DFT results

Calculations on interstitial C in MgSiO3 [Pbcn] with the study of a defect (r2SCAN, against HSE06's band edges) yield an energy of formation of the defect with the Fermi energy at the gap centre, in the growth limit that favours it of 5.81 eV and a formation energy of the interstitial with the Fermi level at midgap, referenced to the pure element of 5.81 eV.
With the study of a defect (r2SCAN, against HSE06's band edges), we obtain for substitutional vanadium on the W site in russellite Bi<sub>2</sub>WO<sub>6</sub> an energy of formation of the defect with the Fermi energy at the gap centre, in the growth limit that favours it of 0.49 eV.
With the study of a defect (r2SCAN, against HSE06's band edges), we obtain for Sc on Ti's site in Y2Ti3O9 [Pnma] an energy of formation of the defect with the Fermi energy at the gap centre, in the growth limit that favours it of 0.92 eV.
Calculations on an In interstitial in triclinic GaAl<sub>3</sub>O<sub>6</sub> [P-1, #2] with the study of a defect (r2SCAN, against HSE06's band edges) yield an energy of formation of the defect with the Fermi energy at the gap centre, in the growth limit that favours it of 6.32 eV and a formation energy of the interstitial with the Fermi level at midgap, referenced to the pure element of 6.32 eV.
Calculations on substitutional Be on the B site in cubic CuBC<sub>4</sub>N<sub>4</sub> [P-43m, #215] with the study of a defect (r2SCAN, against HSE06's band edges, with one trapped carrier's self-interaction removed) yield an energy of formation of the defect with the Fermi energy at the gap centre, in the growth limit that favours it of -0.05 eV.
With the study of a defect (r2SCAN, against HSE06's band edges, with one trapped carrier's self-interaction removed), we obtain for Bi on Te's site in TeSO4 [Cc] an energy of formation of the defect with the Fermi energy at the gap centre, in the growth limit that favours it of 0.73 eV.
Calculations on Te on Si's site in Si2ON2 [Cmc21] with the study of a defect (r2SCAN, against HSE06's band edges) yield an energy of formation of the defect with the Fermi energy at the gap centre, in the growth limit that favours it of 6.21 eV.
With the study of a defect (r2SCAN, against HSE06's band edges, with one trapped carrier's self-interaction removed), we obtain for an Al interstitial in monoclinic Bi<sub>14</sub>Mo<sub>5</sub>O<sub>36</sub> [C2, #5] an energy of formation of the defect with the Fermi energy at the gap centre, in the growth limit that favours it of 1.02 eV and a formation energy of the interstitial with the Fermi level at midgap, referenced to the pure element of -4.04 eV.